Simulation summary

LDA predicts that the noncentrosymmetric orthorhombic Pca2₁ polymorph of Hf₀.₅Zr₀.₅O₂ ((111) film, +2% biaxial strain, Hf₁₆Zr₁₆O₆₄ SQS cell, single domain, axis 1 = long axis, axis 3 ∥ P (fluorite reference)) (remark: not checked against measurements) has an elastic constant C44 of 85 GPa, an elastic constant C55 of 81 GPa and an elastic constant C66 of 122 GPa.
rev-vdW-DF2 predicts that loss of one H atom from adsorbed CH₂CHCH₂ to the surface, forming CH₂CHCH* and H*, on Si-terminated NiSi₂(111) (remark: not checked against measurements) has a reaction energy (each species adsorbed separately) of 0.25 eV.
PBEsol gives Zn-doped monoclinic Hf₀.₅Zr₀.₅O₂ (P21/c) with Zn on 3.12% of cation sites and charge-compensating vacancies on 1.56% of O sites (εxx = εyy = -2% referred to the polar phase's (111) plane, this phase's own lowest-energy orientation, one SQS realization, Zr₁₆Hf₁₅ZnO₆₃) (remark: not checked against measurements; the monoclinic phase is strongly distorted) a shortest edge of the pseudocubic cell of 5.039 Å, a middle edge of the pseudocubic cell of 5.148 Å and a longest edge of the pseudocubic cell of 5.338 Å.
r2SCAN-D4/SMD//B3LYP-D4 with no outer waters gives the aqueous conversion of [Cu(C7H6N2)(OH)(H2O)4]⁺ (octahedral, doublet, ligand bound by 1 ring N, protonated at ring N) to [Cu(C7H6N2)(OH)(H2O)3]⁺ (square pyramidal, doublet, ligand bound by 1 ring N, protonated at ring N) (balanced by liquid water; ligand, in any protonation state: benzimidazole) (remark: not checked against measurements) a standard Gibbs energy change at 25 °C of -2.6 kJ/mol.
r2SCAN on HSE06 geometries predicts that O-site As in monoclinic HfO₂ (charge +2, spin 1/2, on the O site with 3 Hf at a mean 2.08 Å, about C1 symmetry, nucleus: O with 3 Hf at 2.09 to 2.21 Å and 1 As at 2.25 Å, 2.25 Å from the atom with the most spin) (remark: this charge is never the stable one) has a quadrupole coupling eQVzz/h of ¹⁷O of 2.20 MHz and a net spin on the atom (in its Voronoi cell) of 0.058 electrons.
r2SCAN gives the complex formed by H at an interstitial site and an O self-interstitial in ZnGaInO₄ (P2/m) (Ga and Zn ordered in rows, charge -1, C1 but nearly Cs symmetry, local vibrational mode: the highest of 4 found about its light atoms, mainly a stretch of O-H) (remark: the defect has a further local mode, which wasn't calculated) a harmonic wavenumber of 3792 cm-1, a harmonic wavenumber (D in place of the defect's H) of 2754 cm-1 and a harmonic wavenumber (¹⁸O in place of ¹⁶O at the defect's O) of 3780 cm-1.
HSE06 ΔSCF on r2SCAN geometries predicts that an O atom (neighbours Ga at 1.82 Å (which has 4 O), Zn at 1.92 Å (4 O), In at 2.19 Å (6 O)) in non-crystalline In–Ga–Zn oxide with [In]:[Ga]:[Zn] = 1:1:4 (pristine structure from quench run 2) (remark: not checked against measurements; a learned potential made the glass) has a core-level O 1s binding-energy shift (relative to its element's mean in the defect-free film) of -0.01 eV.
HSE06 gives AlZr₂ (I4/mcm) (DFT-r2SCAN optimised crystal structure) a mean Fermi velocity of 4.42 ×10⁵ m/s.
CCSD(T)//ωB97X-D3(BJ) gives the metathesis reaction MoCl₄ + SiH(CH₃)₃ → MoHCl₃ + SiCl(CH₃)₃ in the gas phase (remark: not checked against measurements) a reaction enthalpy at 298 K of -11.6 kJ/mol.
scalar-relativistic PBE0 predicts that an isolated neutral Si–La atom pair (zero of energy at infinitely separated atoms, lowest electronic state obtained) (remark: not checked against measurements) has an interaction energy (0.25 Å apart) of 8254.4 eV, an interaction energy (0.3 Å apart) of 5483.0 eV, an interaction energy (0.35 Å apart) of 3722.4 eV, an interaction energy (0.4 Å apart) of 2595.5 eV, an interaction energy (0.45 Å apart) of 1874.9 eV and an interaction energy (0.5 Å apart) of 1398.6 eV.
r2SCAN+rVV10 gives Pt(MeCp)Me3 adsorbed on amorphous Al2O3 with 7.2 F per nm² (undissociated, 0.90 molecules/nm²) (remark: one small patch, and a learned potential made the glass; the surface is metastable, as it has a lower form) a deformation energy of the surface of 0.52 eV, a deformation energy of the adsorbate of 0.20 eV, an interaction energy of the deformed adsorbate and surface of -1.87 eV and a nonlocal dispersion term of the adsorption energy of -0.46 eV.
r2SCAN+rVV10 gives the reaction SiMe(NMe2)3 → C7H20N3Si* + H* (by C-H scission, on the surface's metal atoms; SiMe(NMe2)3 = tris(dimethylamino)(methyl)silane) on pristine TiN(100) (supercell area of 1.16 nm²) (remark: this method missed its lab check on barriers) an activation barrier (from the adsorbed state) of 1.67 eV and a transition-state energy (relative to the separated reactants) of 0.36 eV.
r2SCAN molecular dynamics gives one impact of a neutral 25 eV H atom on bare Mo(110) (incident along the normal, aimed at a point 0.1 Å from the highest Mo atom, on a line that passes 0.10 Å from Mo at the top and 1.47 Å from Mo 2.1 Å below the top, slab at 0 K, depths below the host's highest atom, negative above it) (remark: one trajectory, not a mean; leaves out the loss to the electrons, which may be larger) a gain in potential energy (at 5.2 fs) of -2.28 eV, a gain in potential energy (at 6.1 fs) of -1.25 eV and a gain in potential energy (at 46.4 fs) of 0.70 eV.
binary-encounter-Bethe (BEB) theory on Hartree-Fock orbitals with an ωB97M-V threshold gives gaseous P(CF3) (name: (trifluoromethyl)phosphorus) (remark: not checked against measurements) a peak total electron-impact ionization cross section of 7.19 Å² and an electron energy at the peak of the ionization cross section of 96 eV.
HSE06 on r2SCAN geometries predicts that (111) cleavage of NaCl (Fm3̄m) (separated into stepped faces in a 7.92 Å by 7.92 Å, 60° simulation cell) (remark: not checked against measurements; may depend on the slab's thickness; may be of another magnetic state) has a relaxed work of separation (both faces together, for the lowest structure found in r2SCAN) of 0.758 J/m².
transition-state theory on r2SCAN+rVV10 gives the reaction H2 → H* + H* (on the surface's metal atoms) on Ru(0001) surface covered by a quarter monolayer of oxygen on hcp sites in a (2×2) pattern (1.01 nm² periodic slab, gas held at 10 Pa) (remark: this method missed its lab check on barriers; assumes that the H is carried off) a log10 of the net rate per site in s⁻¹, ignoring competing reactions (150 °C) of 5.3, a log10 of the net rate per site in s⁻¹, ignoring competing reactions (250 °C) of 5.2, a log10 of the net rate per site in s⁻¹, ignoring competing reactions (350 °C) of 5.2 and a log10 of the net rate per site in s⁻¹, ignoring competing reactions (450 °C) of 5.1.